Simulation summary

## gas-phase reaction Ni(dmap)2 + H2 → NiH(dmap) + Hdmap, dmap: 1-dimethylamino-2-propoxo
ωB97M-V//PBE0-D3(BJ) results
remark: not checked against measurements; unsure, as CCSD(T) disagrees; a ground state's spin is unsure
heat of reaction at 298 K (ΔH, negative if exothermic): 154.6 kJ/mol
Gibbs energy change on reaction at 298 K and 1 bar: 118 kJ/mol
Gibbs energy change on reaction at 500 K and 1 bar: 93 kJ/mol
Gibbs energy change on reaction at 700 K and 1 bar: 69 kJ/mol

## pristine Pt(111), tetrakis(dimethylamido)hafnium adsorbed on a full inhibitor layer of butanethiol (bound by BuSH → C4H9S* + ½ H2; 5.4 per nm²), less one molecule per cell,, cell footprint 1.67 nm²
optB88-vdW//r²SCAN+rVV10 results
remark: not checked against measurements
molecular E_ads, negative for exothermic adsorption: -1.17 eV